DFT results

According to r2SCAN, CaPtAuRhO6 [P2/m, monoclinic] has a theoretical density of 8.79 g/cc, a decomposition energy (negative if stable) of 38 meV/atom and a cohesive energy Ec of 4.57 eV atom⁻¹. At the r2SCAN+rVV10 level, BaNbVO6 [Pmc2_1, orthorhombic] shows a theoretical density of 5.36 g/cc, a decomposition energy (negative if stable) of 62 meV/atom and a cohesive energy Ec of 6.39 eV atom⁻¹. At the r2SCAN level, Bi2SiO5 [Cmc21] shows a theoretical density of 7.82 g/cc, a decomposition energy (negative if stable) of 11 meV/atom and a cohesive energy Ec of 4.91 eV atom⁻¹. According to HSE06+D3, TlNdO3 [R-3] has a theoretical density of 8.80 g/cc and a decomposition energy (negative if stable) of 105 meV/atom. According to r2SCAN, CsCl-type DyMg has a theoretical density of 5.71 g/cc and a density of states at the Fermi level of 1.28 per eV per atom. At the r2SCAN level, ordered LuI0.5Br2.5 [F222, orthorhombic] shows a theoretical density of 3.80 g/cc, a decomposition energy (negative if stable) of 19 meV/atom and a cohesive energy Ec of 4.05 eV atom⁻¹. According to r2SCAN+rVV10, YAlSeS2 [Pnma, orthorhombic] has a theoretical density of 4.26 g/cc, a decomposition energy (negative if stable) of 59 meV/atom and a cohesive energy Ec of 5.10 eV atom⁻¹. As measured, LuTaO4 (phase not stated) has a density of 9.75 g/cm³. According to r2SCAN, LuTaO4 (lutetium tantalate) [I4_1/a, tetragonal] has a theoretical density of 9.74 g/cc, a decomposition energy (negative if stable) of 15 meV/atom and a cohesive energy Ec of 7.41 eV atom⁻¹. At the r2SCAN level, Ba3Sr2Co2N4 [P2_1/c, monoclinic] shows a theoretical density of 4.95 g/cc, a decomposition energy (negative if stable) of 16 meV/atom and a cohesive energy Ec of 4.10 eV atom⁻¹. According to r2SCAN, CaWN2 [P63/mmc] has a theoretical density of 9.32 g/cc, a decomposition energy (negative if stable) of -80 meV/atom and a cohesive energy Ec of 6.00 eV atom⁻¹. At the r2SCAN level, MgZn4O5 [I-4] shows a theoretical density of 5.15 g/cc, a decomposition energy (negative if stable) of 31 meV/atom and a cohesive energy Ec of 4.05 eV atom⁻¹. Measurements on MoO3 (molybdite, orthorhombic, Pnma) find a density of 4.692 g/cm³ (294 K). At the r2SCAN+U level, MoO3 (molybdenum(VI) oxide) [Pna2_1, orthorhombic] shows a theoretical density of 4.33 g/cc and a decomposition energy (negative if stable) of 7 meV/atom.